Calculated properties

* zircon-type ZrSiO4: r2SCAN meta-GGA length of lattice vector a 6.623 Å, c-axis length 5.996 Å, mass per unit volume 4.629 g/cm3, mean nearest-neighbour distance 1.710 Å, shortest interatomic distance d_min 1.625 Å [lab value: a = 6.58, c = 5.93 Å (zircon), density = 4.56 g/cm³ (zircon, theoretical density)]
* Rb2Sc2Bi2S in I4/mmm, Sb substituting for Bi, 1 in 10: DFT (PBE) length of lattice vector a 4.996 Å, c-axis length 18.97 Å, ⟨d_NN⟩ (dopant site, 4-fold coordination) 3.111 Å, relative change in mean atomic volume -0.355 %
* CuCd2GaS4 in I-42m: r2SCAN meta-GGA length of lattice vector a 5.557 Å, c-axis length 11.30 Å
* Ga5AlAs6 in P3m1, Ga-site Zn (site 3 of 5), site fraction 1/20: DFT (PBEsol) length of lattice vector a 4.020 Å, c-axis length 19.68 Å, ⟨d_NN⟩ (dopant site, 4-fold coordination) 2.424 Å, relative change in mean atomic volume -0.233 %
* ordered Ta0.5Nb0.5N in P-6, N-site C, site fraction 1/18: DFT (PBEsol) length of lattice vector a 5.190 Å, c-axis length 5.796 Å, ⟨d_NN⟩ (dopant site, 5-fold coordination) 2.135 Å, relative change in mean atomic volume 0.255 %
* MgCdZnO3 in P3m1, O-site N (next to 3 Cd and 3 Zn), site fraction 1/12: DFT (PBEsol) length of lattice vector a 3.094 Å, c-axis length 7.732 Å, ⟨d_NN⟩ (dopant site, 6-fold coordination) 2.215 Å, relative change in mean atomic volume 0.088 %
* NbSe2, 2D slab: DFT (PBEsol) length of lattice vector a 3.421 Å, mean nearest-neighbour distance 2.588 Å, thickness between the outermost atoms 3.345 Å, average bond length from Nb to its 6 closest atoms 2.588 Å
* LiInOTe in Pmm2: DFT-LDA length of lattice vector a 3.719 Å, b lattice parameter 4.059 Å, c-axis length 5.306 Å
* NbMoS4 in P-6m2, Nb-site vanadium, site fraction 1/4: PBE+D3(BJ) length of lattice vector a 3.205 Å, c-axis length 11.93 Å, ⟨d_NN⟩ (dopant site, 6-fold coordination) 2.373 Å, relative change in mean atomic volume -1.444 %
* MoGaAs in Fmm2, As-site Sb, doped with 11.1% antimony and biaxially strained by +0.8% in the (110) plane: DFT (PBEsol) length of lattice vector a 4.663 Å, b lattice parameter 4.675 Å, c-axis length 8.398 Å, ⟨d_NN⟩ (dopant site, 14-fold coordination) 2.925 Å, relative change in mean atomic volume 0.763 %
* Co2Pd in P-3m1, Co-site Zn, 12.5% Zn substitution: DFT (PBE) length of lattice vector a 2.651 Å, c-axis length 6.314 Å, ⟨d_NN⟩ (dopant site, 12-fold coordination) 2.624 Å, relative change in mean atomic volume 1.911 %
* Nb4VSe8 in P63/mmc, I substituting for Se (3-fold site), 1 in 16: r2SCAN meta-GGA length of lattice vector a 6.992 Å, c-axis length 12.92 Å, ⟨d_NN⟩ (dopant site, 3-fold coordination) 2.783 Å, relative change in mean atomic volume 1.284 %
* WSeTe in P63mc, Se-site Sb, site fraction 1/8: r²SCAN+D3(BJ) length of lattice vector a 3.440 Å, c-axis length 13.43 Å, ⟨d_NN⟩ (dopant site, 3-fold coordination) 2.716 Å, relative change in mean atomic volume 0.540 %
* ordered Hf0.75Zr0.25O2 in P-42m, Zr-site Y, site fraction 1/4: r2SCAN meta-GGA length of lattice vector a 5.096 Å, c-axis length 5.200 Å, ⟨d_NN⟩ (dopant site, 4-fold coordination) 2.239 Å, relative change in mean atomic volume 0.958 %
* TiOF in R-3m: DFT (PBEsol) length of lattice vector a 3.447 Å, c-axis length 17.32 Å, mass per unit volume 4.632 g/cm3, mean nearest-neighbour distance 2.089 Å, shortest interatomic distance d_min 2.021 Å [lab value: TiOF (rutile, P42/mnm): density = 4.22 g/cm³ (X-ray density, X-ray cell)]
* Mg4Ag3Au in Im-3m, Mg-site Sn, site fraction 1/16: r2SCAN meta-GGA length of lattice vector a 6.605 Å, ⟨d_NN⟩ (dopant site, 8-fold coordination) 2.923 Å, relative change in mean atomic volume 1.052 %
* GaAl5P3As3 in P1, As-site Se (site 2 of 3), site fraction 1/6: DFT (PBE) length of lattice vector a 3.973 Å, b lattice parameter 6.917 Å, c-axis length 10.46 Å, ⟨d_NN⟩ (dopant site, 4-fold coordination) 2.570 Å, relative change in mean atomic volume 0.263 %
* HfTiO4 in I-4m2: DFT (PBEsol) length of lattice vector a 3.878 Å, c-axis length 10.03 Å, mass per unit volume 6.396 g/cm3, mean nearest-neighbour distance 1.978 Å, average bond length from Hf to its 6 closest atoms 2.053 Å [lab value: HfTiO4 (Pbcn): density = 7.21 g/cm³]
* Mn2IrGe in F-43m: DFT (PBEsol) length of lattice vector a 5.854 Å, mass per unit volume 12.41 g/cm3, mean nearest-neighbour distance 2.535 Å, shortest interatomic distance d_min 2.535 Å
* PtPdSi2 in Pmc21: DFT (PBEsol) length of lattice vector a 3.537 Å, b lattice parameter 5.994 Å, c-axis length 5.546 Å, mass per unit volume 10.10 g/cm3, mean nearest-neighbour distance 2.424 Å, shortest interatomic distance d_min 2.409 Å
* Li2CdPb in Fm-3m, In substituting for Cd, 1 in 8: r2SCAN meta-GGA length of lattice vector a 6.803 Å, ⟨d_NN⟩ (dopant site, 8-fold coordination) 2.982 Å, relative change in mean atomic volume 0.369 %
* NbW2MoSe8 in P-6m2, W-site Bi, 25% Bi substitution: r²SCAN+D3(BJ) length of lattice vector a 3.374 Å, c-axis length 26.28 Å, ⟨d_NN⟩ (dopant site, 6-fold coordination) 2.894 Å, relative change in mean atomic volume 3.498 %
* Si2CGe in P3m1: DFT (PBEsol) length of lattice vector a 3.419 Å, c-axis length 5.959 Å
* ordered WS0.25Se1.75 in P3m1, W-site Fe (site 1 of 4), site fraction 1/12: PBE+D3(BJ) length of lattice vector a 3.258 Å, c-axis length 25.37 Å, ⟨d_NN⟩ (dopant site, 6-fold coordination) 2.439 Å, relative change in mean atomic volume -0.562 %